Simulation summary

| Formula | Symmetry | System | Theory | Remark | Result |
|---|---|---|---|---|---|
| CaMgAgGa | F-43m, cubic | (110) face, 4.9 Å film | HSEsol | doubtful: it includes the strain energy of another functional's geometry | γ_surf 0.68 J m⁻² |
| ScCo4Al8 | I4/mmm, tetragonal | - | r2SCAN+rVV10 | - | electronic DOS in a window of about ±0.4 eV centered on the Fermi energy 0.643 states/eV per atom |